DFT results

1. AgFr₃K₂Sb₂ in R3̄m, Sb_Ag (q = 0) center, 32-atom host supercell, chemical potentials taken from the elemental phases: PBEsol (remark: doubtful) E_f 0.87 eV
2. SrGeN2 in P21/c, neutral Ge interstitial, 32-atom cell, from the pure elements: PET-OMat-S (machine-learned potential) E_f 3.69 eV
3. rubidium metaarsenite in Pbcm, V_Rb (q = 0) center, 32-atom host supercell, chemical potentials taken from the elemental phases: AM05 (remark: doubtful: it includes the strain energy of another functional's geometry) E_f 4.20 eV
4. Al₂Cs₂P₂S in C2/m, P_S (q = 0) center, 35-atom host supercell, chemical potentials taken from the elemental phases: HSE06 E_f 2.67 eV
5. MoNb₂Se₁₀Ta₂ in R3m, V_Ta (q = 0) center (site 2 of 2), 45-atom host supercell, chemical potentials taken from the elemental phases: SOGGA (remark: doubtful: it includes the strain energy of another functional's geometry) E_f 4.61 eV
6. IrRh3 in Pmmm, neutral Ir-on-Rh antisite (next to 2 Ir and 10 Rh), 32-atom cell, Ir-rich: HSE06 (remark: doubtful: it includes the strain energy of another functional's geometry) E_f -0.02 eV
7. CCrMo in P3m1, V_Cr (q = 0) center, 27-atom host supercell, chemical potentials taken from the elemental phases: r²SCAN+rVV10 (remark: doubtful: it includes the strain energy of another functional's geometry) E_f 2.43 eV
8. langasite Ba₃Fe₃O₁₄Si₂Ta, V_Fe (q = 0) center, 46-atom host supercell, chemical potentials taken from the elemental phases: HSE06 (remark: not the ground state; doubtful: two programs disagree under PBEsol) E_f 9.01 eV
9. AsMnS₄, V_Mn (q = 0) center in a sheet, 36-atom host supercell, chemical potentials taken from the elemental phases: PBEsol E_f 4.72 eV
10. Cu₅MnPt₂ in Pbam, V_Pt (q = 0) center, 32-atom host supercell, chemical potentials taken from the elemental phases: PBEsol E_f 2.28 eV
11. Sn2GeSeTe2 in P3m1, neutral Se vacancy (next to 3 Ge and 3 Sn), 48-atom cell, from the pure elements: PBEsol E_f 2.25 eV
12. Cd₂Hg₂SSe₃ in R3m, V_Se (q = 0) center (next to 1 Cd and 3 Hg), 32-atom host supercell, chemical potentials taken from the elemental phases: LDA (remark: doubtful: it includes the strain energy of another functional's geometry) E_f 2.86 eV